Task: estimate the HSE06 on r²SCAN geometries result for an O atom (bonded to 1 Ga and 3 Zn; 3.13 Å from the defect) at an O vacancy (charge 0; the missing O was bonded to 1 Ga and 2 Zn; nearest metals Ga at 1.5 Å, Zn at 1.5 Å, Zn at 2.2 Å, Zn at 3.2 Å and Zn at 3.6 Å) in amorphous gallium-zinc oxide (1:5 Ga:Zn) (remark: such values missed their lab check; a learned potential made the glass).
Answer: quadrupole coupling C_Q of ¹⁷O 1.62 MHz

Q: What does LAK on r²SCAN geometries give for an O atom (bonded to 1 In and 2 Zn; 3.33 Å from the defect) at an O vacancy (charge +2; the missing O was bonded to 2 In and 2 Zn; nearest metals Zn at 2.2 Å, In at 2.2 Å, Zn at 2.6 Å, In at 2.6 Å and Ga at 3.3 Å) in non-crystalline In–Ga–Zn oxide with [In]:[Ga]:[Zn] = 5:1:6 (remark: such values missed their lab check; a learned potential made the glass)?
A: The quadrupole coupling C_Q of ¹⁷O is 5.06 MHz.

Task: estimate the LAK on r²SCAN geometries result for an O atom (bonded to 2 Ga; to 1 In and 2 Ga without the defect; 2.51 Å from the defect) at interstitial H (charge -1; as H on metal; nearest metals In at 1.7 Å, Ga at 2.3 Å, Ga at 2.7 Å, Ga at 2.9 Å and Ga at 3.0 Å) in amorphous indium-gallium oxide (1:5 In:Ga) (remark: such values missed their lab check; a learned potential made the glass; usually not the lowest form at this charge; includes a lasting rearrangement of the glass).
Answer: quadrupole coupling C_Q of ¹⁷O -5.92 MHz

Q: What does LAK on r²SCAN geometries give for an O atom (neighbours In at 2.06 Å (which has 5 O), Zn at 2.10 Å (4 O), Zn at 2.15 Å (5 O), In at 2.29 Å (5 O); 2.8 Å from the defect) at an O vacancy (charge +2; the missing O was bonded to 2 In and 1 Zn; nearest metals Zn at 2.3 Å, In at 2.5 Å, In at 2.9 Å, Zn at 3.2 Å and In at 3.2 Å) in amorphous In-Zn oxide (In:Zn = 5:1) (remark: such values missed their lab check; a learned potential made the glass)?
A: The quadrupole coupling C_Q of ¹⁷O is 3.20 MHz and the field-gradient asymmetry η is 0.45.

Q: What does LAK on r²SCAN geometries give for an O atom (bonded to 4 Zn; 2.87 Å from the defect) at interstitial H (charge -1; as H on metal; nearest metals Zn at 1.6 Å, In at 1.9 Å, Zn at 2.4 Å, Zn at 3.1 Å and Zn at 3.4 Å) in amorphous indium-zinc oxide (1:3 In:Zn) (remark: such values missed their lab check; a learned potential made the glass; usually not the lowest form at this charge)?
A: The quadrupole coupling C_Q of ¹⁷O is 2.90 MHz.

Q: What does r²SCAN give for an O atom (bonded to 3 Ga; 3.57 Å from the defect) at an O vacancy (charge 0; the missing O was bonded to 2 In and 2 Ga; nearest metals In at 1.9 Å, Ga at 1.9 Å, Ga at 2.4 Å, In at 2.4 Å and In at 3.6 Å) in amorphous In-Ga-Zn oxide (In:Ga:Zn = 2:3:1) (remark: such values missed their lab check; a learned potential made the glass)?
A: The quadrupole coupling C_Q of ¹⁷O is 4.36 MHz and the field-gradient asymmetry η is 0.53.

Q: What does HSE06 on r²SCAN geometries give for an O atom (bonded to 1 In, 1 Ga and 1 Zn; 2.66 Å from the defect) at an O vacancy holding one H (charge -1; as H on metal; the missing O was bonded to 1 In and 2 Ga; nearest metals Ga at 1.9 Å, In at 2.0 Å, Ga at 2.5 Å, Zn at 2.7 Å and In at 3.1 Å) in amorphous In-Ga-Zn oxide (In:Ga:Zn = 1:2:1) (remark: such values missed their lab check; a learned potential made the glass; metals trap two of the electrons, and in HSE06 such forms are almost never as stable as charge +1; includes a lasting rearrangement of the glass)?
A: The quadrupole coupling C_Q of ¹⁷O is 2.30 MHz.

Task: estimate the HSE06 on r²SCAN geometries result for an O atom (bonded to 2 In and 2 Zn; 3.05 Å from the defect) at an O vacancy holding two H (charge +2; as one H on metal and a hydroxyl; the missing O was bonded to 2 In, 1 Ga and 1 Zn; nearest metals In at 2.2 Å, Zn at 2.2 Å, In at 2.3 Å, Ga at 2.3 Å and In at 3.4 Å) in amorphous In-Ga-Zn oxide (In:Ga:Zn = 5:1:3) (remark: such values missed their lab check; a learned potential made the glass).
Answer: quadrupole coupling C_Q of ¹⁷O 3.46 MHz

Q: What does HSE06 on r²SCAN geometries give for an O atom (bonded to 2 In and 1 Ga; 2.56 Å from the defect) at interstitial H (charge -1; as H on metal; nearest metals Ga at 1.6 Å, Zn at 1.8 Å, Ga at 2.9 Å, Ga at 3.2 Å and In at 3.4 Å) in amorphous In-Ga-Zn oxide (In:Ga:Zn = 3:2:1) (remark: such values missed their lab check; a learned potential made the glass; usually not the lowest form at this charge)?
A: The quadrupole coupling C_Q of ¹⁷O is 5.60 MHz.

Task: estimate the HSE06 on r²SCAN geometries result for an O atom (bonded to 2 In and 2 Zn at 1.91 to 2.34 Å) in amorphous In-Ga-Zn oxide (In:Ga:Zn = 3:1:1) (defect-free, quenched sample 6) (remark: such values missed their lab check; a learned potential made the glass).
Answer: quadrupole coupling C_Q of ¹⁷O 3.72 MHz

Q: What does r²SCAN give for an O atom (bonded to 4 Zn; 3.79 Å from the defect) at an O vacancy (charge 0; the missing O was bonded to 1 Ga and 2 Zn; nearest metals Zn at 1.3 Å, Ga at 1.6 Å, Zn at 2.2 Å, Zn at 3.4 Å and Ga at 3.4 Å) in amorphous gallium-zinc oxide (1:2 Ga:Zn) (remark: such values missed their lab check; a learned potential made the glass)?
A: The quadrupole coupling C_Q of ¹⁷O is 2.39 MHz and the field-gradient asymmetry η is 0.81.

Task: estimate the r²SCAN result for an O atom (bonded to 3 In; 3.19 Å from the defect) at interstitial H (charge -1; as a hydroxyl; nearest metals Zn at 2.5 Å, In at 2.8 Å, In at 3.0 Å, In at 3.1 Å and Zn at 3.2 Å) in non-crystalline In–Ga–Zn oxide with [In]:[Ga]:[Zn] = 2:1:2 (remark: such values missed their lab check; a learned potential made the glass; metals trap two of the electrons, and in HSE06 such forms are almost never as stable as charge +1).
Answer: quadrupole coupling C_Q of ¹⁷O 2.90 MHz and field-gradient asymmetry η 0.37

Q: What does LAK on r²SCAN geometries give for an O atom (bonded to 2 In and 1 Zn; 3.71 Å from the defect) at an O vacancy holding one H (charge -1; as H on metal; the missing O was bonded to 1 In and 3 Zn; nearest metals Zn at 1.9 Å, Zn at 2.1 Å, In at 2.3 Å, Zn at 2.4 Å and Zn at 2.8 Å) in amorphous indium-zinc oxide (1:2 In:Zn) (remark: such values missed their lab check; a learned potential made the glass; it may ionize in a larger cell; metals trap two of the electrons, and in HSE06 such forms are almost never as stable as charge +1)?
A: The quadrupole coupling C_Q of ¹⁷O is 3.18 MHz.

Task: estimate the r²SCAN result for an O atom (bonded to 3 In and 1 Ga; 3.46 Å from the defect) at interstitial H (charge +1; as a hydroxyl; nearest metals Ga at 2.4 Å, Ga at 2.5 Å, In at 2.6 Å, In at 2.6 Å and In at 2.7 Å) in amorphous indium-gallium oxide (1:1 In:Ga) (remark: such values missed their lab check; a learned potential made the glass).
Answer: quadrupole coupling C_Q of ¹⁷O 3.13 MHz and field-gradient asymmetry η 0.38

Task: estimate the HSE06 on r²SCAN geometries result for an O atom (bonded to 1 In and 2 Ga at 1.86 to 2.17 Å) in amorphous indium-gallium oxide (1:2 In:Ga) (undefected host, quenched structure no. 7) (remark: such values missed their lab check; a learned potential made the glass).
Answer: quadrupole coupling C_Q of ¹⁷O 4.71 MHz

Task: estimate the r²SCAN result for an O atom (bonded to 2 Ga and 2 Zn; 2.59 Å from the defect) at interstitial H (charge +1; as a hydroxyl; nearest metals Ga at 2.3 Å, Zn at 2.4 Å, Zn at 2.5 Å, Zn at 2.7 Å and Ga at 2.9 Å) in non-crystalline In–Ga–Zn oxide with [In]:[Ga]:[Zn] = 1:3:2 (remark: such values missed their lab check; a learned potential made the glass; includes a lasting rearrangement of the glass).
Answer: quadrupole coupling C_Q of ¹⁷O 1.73 MHz and field-gradient asymmetry η 0.84

Task: estimate the r²SCAN result for an O atom (bonded to 1 In and 3 Zn; 3.99 Å from the defect) at an O vacancy with one H 3.5 Å away (charge -1; as H on metal; the missing O was bonded to 1 In and 3 Zn; the metals nearest to the vacant site are In at 1.6 Å, In at 1.8 Å, Zn at 2.0 Å, Zn at 3.6 Å and In at 3.9 Å) in amorphous InGaZnO4 (cooled at 270 K/ps) (remark: such values missed their lab check; a learned potential made the glass; metals trap two of the electrons, and in HSE06 such forms are almost never as stable as charge +1; includes a lasting rearrangement of the glass).
Answer: quadrupole coupling C_Q of ¹⁷O 2.10 MHz and field-gradient asymmetry η 0.03

Task: estimate the LAK on r²SCAN geometries result for an O atom (bonded to 1 In, 1 Ga and 2 Zn; 2.35 Å from the defect) at an O vacancy holding one H (charge -1; as H on metal; the missing O was bonded to 3 In and 1 Zn; nearest metals In at 2.0 Å, In at 2.1 Å, Zn at 2.4 Å, Zn at 3.2 Å and Zn at 3.2 Å) in amorphous In-Ga-Zn oxide (In:Ga:Zn = 2:1:3) (remark: such values missed their lab check; a learned potential made the glass; it may ionize in a larger cell; metals trap two of the electrons, and in HSE06 such forms are almost never as stable as charge +1; includes a lasting rearrangement of the glass).
Answer: quadrupole coupling C_Q of ¹⁷O -1.76 MHz

Task: estimate the HSE06 on r²SCAN geometries result for an O atom (bonded to 4 Zn; 3.67 Å from the defect) at an O vacancy holding one H (charge +1; as H on metal; the missing O was bonded to 1 In and 3 Zn; nearest metals In at 2.0 Å, Zn at 2.1 Å, Zn at 2.3 Å, Zn at 3.1 Å and Zn at 3.2 Å) in amorphous indium-zinc oxide (1:5 In:Zn) (remark: such values missed their lab check; a learned potential made the glass).
Answer: quadrupole coupling C_Q of ¹⁷O -2.18 MHz

Q: What does r²SCAN give for an O atom (bonded to 2 In and 2 Zn at 1.95 to 2.25 Å) in non-crystalline In–Ga–Zn oxide with [In]:[Ga]:[Zn] = 1:1:2 (undefected host, quenched structure no. 8) (remark: such values missed their lab check; a learned potential made the glass)?
A: The quadrupole coupling C_Q of ¹⁷O is 2.21 MHz and the field-gradient asymmetry η is 0.71.

Task: estimate the HSE06 on r²SCAN geometries result for an O atom (bonded to 4 Ga at 1.89 to 2.30 Å) in amorphous Ga2O3 (defect-free, quenched sample 7) (remark: such values missed their lab check; a learned potential made the glass).
Answer: quadrupole coupling C_Q of ¹⁷O 2.99 MHz

Task: estimate the r²SCAN result for an O atom (bonded to 3 Ga; 3.59 Å from the defect) at an O vacancy holding one H (charge +1; as H on metal; the missing O was bonded to 1 In, 1 Ga and 1 Zn; nearest metals Ga at 2.1 Å, Zn at 2.1 Å, In at 2.7 Å, Ga at 2.7 Å and Zn at 3.1 Å) in non-crystalline In–Ga–Zn oxide with [In]:[Ga]:[Zn] = 1:4:1 (remark: such values missed their lab check; a learned potential made the glass).
Answer: quadrupole coupling C_Q of ¹⁷O 4.49 MHz and field-gradient asymmetry η 0.68

Task: estimate the HSE06 on r²SCAN geometries result for an O atom (bonded to 4 Zn; 2.98 Å from the defect) at an O vacancy (charge +2; the missing O was bonded to 2 Ga and 2 Zn; nearest metals Zn at 2.1 Å, Ga at 2.5 Å, Zn at 2.5 Å, Ga at 3.3 Å and Ga at 3.3 Å) in non-crystalline In–Ga–Zn oxide with [In]:[Ga]:[Zn] = 1:3:6 (remark: such values missed their lab check; a learned potential made the glass; includes a lasting rearrangement of the glass).
Answer: quadrupole coupling C_Q of ¹⁷O -2.39 MHz

Task: estimate the HSE06 on r²SCAN geometries result for an O atom (bonded to 3 Ga at 1.87 to 1.98 Å) in amorphous gallium-zinc oxide (5:1 Ga:Zn) (undefected host, quenched structure no. 4) (remark: such values missed their lab check; a learned potential made the glass).
Answer: quadrupole coupling C_Q of ¹⁷O 5.29 MHz

Task: estimate the HSE06 on r²SCAN geometries result for an O atom (bonded to 1 Ga and 2 Zn; 3.96 Å from the defect) at an O vacancy holding one H (charge +1; as H on metal; the missing O was bonded to 3 Ga; nearest metals Ga at 1.9 Å, Ga at 2.4 Å, Ga at 2.8 Å, Zn at 2.9 Å and Zn at 3.4 Å) in amorphous gallium-zinc oxide (1:1 Ga:Zn) (remark: such values missed their lab check; a learned potential made the glass).
Answer: quadrupole coupling C_Q of ¹⁷O 5.28 MHz

Task: estimate the HSE06 on r²SCAN geometries result for an O atom (bonded to 3 In; 3.14 Å from the defect) at an O vacancy holding two H (charge +2; as one H on metal and a hydroxyl; the missing O was bonded to 2 Ga and 1 Zn; nearest metals Ga at 1.8 Å, Zn at 1.9 Å, Ga at 2.8 Å, Ga at 3.2 Å and In at 3.5 Å) in non-crystalline In–Ga–Zn oxide with [In]:[Ga]:[Zn] = 10:1:1 (remark: such values missed their lab check; a learned potential made the glass; the sign means little, as η is near 1).
Answer: quadrupole coupling C_Q of ¹⁷O 4.62 MHz

Task: estimate the r²SCAN result for an O atom (bonded to 3 In and 1 Zn at 2.00 to 2.55 Å) in amorphous indium-zinc oxide (2:1 In:Zn) (undefected host, quenched structure no. 7) (remark: such values missed their lab check; a learned potential made the glass).
Answer: quadrupole coupling C_Q of ¹⁷O 2.75 MHz and field-gradient asymmetry η 0.30

Q: What does HSE06 on r²SCAN geometries give for an O atom (bonded to 4 In; 3.54 Å from the defect) at an O vacancy (charge +2; the missing O was bonded to 4 In; nearest metals In at 2.1 Å, In at 2.3 Å, In at 2.6 Å, In at 2.7 Å and In at 3.3 Å) in amorphous In2O3 (remark: such values missed their lab check; a learned potential made the glass)?
A: The quadrupole coupling C_Q of ¹⁷O is -1.44 MHz.

Q: What does LAK on r²SCAN geometries give for an O atom (bonded to 2 In and 1 Ga; 2.87 Å from the defect) (the lower in coupling of 2 such) at interstitial H (charge -1; as H on metal; nearest metals Ga at 1.6 Å, In at 2.1 Å, In at 2.6 Å, In at 3.2 Å and In at 3.5 Å) in amorphous In-Ga oxide (In:Ga = 2:1) (remark: such values missed their lab check; a learned potential made the glass; usually not the lowest form at this charge)?
A: The quadrupole coupling C_Q of ¹⁷O is 4.15 MHz.

Task: estimate the HSE06 on r²SCAN geometries result for an O atom (bonded to 3 Ga and 1 Zn; to 2 Ga and 1 Zn without the defect; 3.47 Å from the defect) at interstitial H (charge -1; as a hydroxyl; nearest metals Zn at 2.4 Å, Ga at 2.4 Å, Ga at 2.4 Å, Zn at 2.5 Å and Ga at 2.6 Å) in amorphous gallium-zinc oxide (2:1 Ga:Zn) (remark: such values missed their lab check; a learned potential made the glass; metals trap two of the electrons; includes a lasting rearrangement of the glass).
Answer: quadrupole coupling C_Q of ¹⁷O -1.85 MHz